DFT results

[DFT-r2SCAN] Rb3VTe4 (I-43m), on the lattice of K3VTe4: calculated bandgap = 0.85 eV
[DFT-r2SCAN] hexagonal Ta3Co2Ga3 (P-62m): volume = 14.9 Å³ per atom
[AM05] orthorhombic Sc2TiN3 (Cmmm): density of states N(E) averaged over approximately EF ± 0.4 eV = 0.220 states/eV per atom
[r2SCAN+D3(BJ)+SOC] monoclinic C2H6Se6 (P21/c): harmonic average of the effective mass of holes over crystal directions = 2.065 m_0